Calculated properties

Crystal & Space group & System & Functional & Atomic volume [Å3/atom] \\
\hline
Sn4SiGe5 & Imm2 & +1.5% biaxial strain in the (001) plane & GFN1-xTB (tight binding) & 27.5 \\